Calculated properties

Crystal & Theory & Remark & ΔEr (each adsorbed species calculated separately) [eV] \\
\hline
SiI3CH2CHCH2* → SiI2CH2CHCH2* + I* on Co/Si-terminated CoSi(100) & RPBE//rev-vdW-DF2 & not checked against measurements; a pose with a barely broken bond is lower & -1.45 \\
reaction CCCC* → 2 C2* on Al-terminated γ-TiAl(110) & rev-vdW-DF2 & not checked against measurements & 0.16 \\